DFT results

compound & symmetry & case & theory & remark & result \\
\hline
rhombohedral Ir$_4$SeO$_7$ & R$\bar{3}$ & close pair & DFT-r2SCAN & - & shortest distance between the two Se atoms 2.393 Å \\
tetragonal sodium tin fluoride (Na$_2$SnF$_6$) & P4$_2$/mnm & neutral Na self-interstitial, 36-atom cell, from the pure elements & DFT (LDA) & doubtful: it includes the strain energy of another functional's geometry & defect formation energy -0.76 eV \\